First-principles data

InAg2La (#225) (biaxial ε_∥ = +1.5%, (110) plane) was studied in r2SCAN, where its density equals 8.242 g/cm³, its mean distance to the nearest neighbour equals 3.086 Å, its shortest distance from In to its first shell of neighbours equals 3.072 Å, its longest distance from In to its first shell of neighbours equals 3.193 Å and its strain normal to the (110) plane equals -1.639 %.

Within rev-vdW-DF2, Si2SeCTe5 (#156) is found to have a volume of 24.6 Å³/atom.

Nb3AlN4 (Pm-3m) was studied in MACE-MPA-0 (machine-learned potential), where its shear modulus (Hill average) equals 49.63 GPa, its Young's modulus (Hill average) equals 141.5 GPa, its elastic constant C11 equals 547.5 GPa, its elastic constant C12 equals 198.9 GPa, its elastic constant C44 equals 13.52 GPa and its Poisson's ratio (Hill average) equals 0.425.

Fe2BiScO6 (#146) (spin-unpolarized) was studied in vdW-DF-cx, where its density of states within about 0.2 eV of the Fermi level equals 0.979 states/eV per atom and its energy relative to the ferromagnetic start equals 325.5 meV per Fe atom.

Fe2Ni (#164) was studied in RPBE, where its density of states within about 0.2 eV of the Fermi level equals 0.888 states/eV per atom, its mean Fermi velocity equals 3.209 10⁵ m/s, its spin polarisation near the Fermi level equals -61.14 % and its largest spin moment on one atom equals 2.514 μB.

Within LDA, Ga4MgCdO8 (#216) (remark: doubtful: it includes the strain energy of another functional's geometry) is found to have an energy of formation of -2.12 eV/atom.

Pb2Cu5Mn4Dy (#127) was studied in PBE, where its volume equals 16.4 Å³/atom.

Within rev-vdW-DF2, Si5CGe4 (#160) (+3% uniaxial deformation along [1-100], cell otherwise fixed) is found to have a density of states within about 0.2 eV of the Fermi level of 0.051 states/eV per atom.

SnZrHf2O8 (#1) (+2.4% uniaxial deformation along [001]) was studied in r2SCAN (remark: doubtful), where its hole mass (harmonic mean over directions) equals 2.140 m_e.

ZnCdTe2 (#156) was studied in PBE, where its lattice constant a equals 4.509 Å, its lattice constant c equals 7.454 Å, its density equals 5.479 g/cm³, its mean distance to the nearest neighbour equals 2.729 Å, its shortest distance from Te to its first shell of neighbours equals 2.682 Å and its longest distance from Te to its first shell of neighbours equals 2.854 Å.

rhombohedral FeBiO3 (pressurized to 10 GPa) was studied in PBE, where its mean electron mass equals 2.85 m_e.

AlBN2 (Cmm2) was studied in LDA, where its calculated band gap equals 2.27 eV.

NbRuBa2O6 (#123) (pressurized to 1.5 GPa) was studied in PBEsol, where its net moment equals 0.01 μB/atom.

NiPtIr2Si4 (#6) (biaxial ε_∥ = -1%, (001) plane) was studied in PBEsol, where its volume equals 13.7 Å³/atom.

InScN2 (#166) was studied in PBE, where its lattice constant a equals 3.272 Å, its lattice constant c equals 31.79 Å, its density equals 6.348 g/cm³ and its mean distance to the nearest neighbour equals 2.293 Å.

Within PBEsol, In3Ag3Au2 (#25) (-1.5% uniaxial deformation along [100]) is found to have a density of states within about 0.2 eV of the Fermi level of 0.266 states/eV per atom and a uniaxial stress, positive in tension of -1.000 GPa.

Within MACE-MPA-0 (machine-learned potential), AlCaGe (#187) (remark: without LO-TO splitting) is found to have a top optical phonon of 344 cm-1.

Within PBEsol, InSc2N3 (#164) is found to have a calculated band gap of 0.97 eV.

Within PBE, AlGaAu6F12 (#166) (remark: doubtful: the gap is so narrow that the bands may be crossed or inverted) is found to have a calculated smallest direct gap of 0.095 eV.

cristobalite SiO2 (#92) was studied in PBE+D3(BJ), where its calculated band gap equals 5.64 eV. Experiment gives SiO2 (quartz, P3121) a band gap of 9.0 eV (approximate).

double perovskite ScKCs2Cl6 was studied in PET-OMat-S (machine-learned potential), where its volume equals 33.9 Å³/atom.

HfZrNb2O8 (C2/m) was studied in PBE, where its volume equals 12.5 Å³/atom.

WSTe (#160) (pressurized to 2 GPa) was studied in LDA, where its mean electron mass equals 0.40 m_e.

Within PBE, MoW3Ge3Si5 (#8) (+0.8% uniaxial deformation along [001]) is found to have a lattice constant a of 8.009 Å, a lattice constant b of 4.623 Å, a lattice constant c of 9.337 Å, a density of 9.663 g/cm³, a mean distance to the nearest neighbour of 2.629 Å and a shortest distance from W to its first shell of neighbours of 2.617 Å.

InAl2As3 (I-4m2) was studied in LDA, where its elastic Debye temperature equals 327.6 K.

Within PBE, MnGeS2 (C2/m) is found to have a shortest distance from Ge to its first shell of neighbours of 2.713 Å and a longest distance from Ge to its first shell of neighbours of 2.716 Å.

Within RPBE, Al2Li3 (#166) (biaxial ε_∥ = +1%, (0001) plane) is found to have a density of states within about 0.2 eV of the Fermi level of 0.204 states/eV per atom, an energy relative to the unstrained cell of 1.093 meV/atom and a mean in-plane stress, positive in tension of 1.167 GPa.

Within r2SCAN, BiCuSCl2 (#63) (remark: doubtful) is found to have a hole mass (harmonic mean over directions) of 1.192 m_e.

GaLaSrO4 (#107) (biaxial ε_∥ = +0.5%, (110) plane) was studied in HSE06@PBE, where its calculated smallest direct gap equals 5.434 eV.

δ-NbN was studied in r2SCAN, where its mean Fermi velocity equals 8.559 10⁵ m/s.

Within EAM (force field), C16 NiZr2 (#140) (+1.6% biaxial strain in (001), no Poisson relaxation) is found to have an energy relative to the unstrained cell of 7.271 meV/atom and a mean in-plane stress, positive in tension of 3.925 GPa.

wurtzite AlN (P63mc) was studied in HSE06@PBE, where its calculated band gap equals 5.60 eV. In the lab, it shows a band gap of 6.02 eV.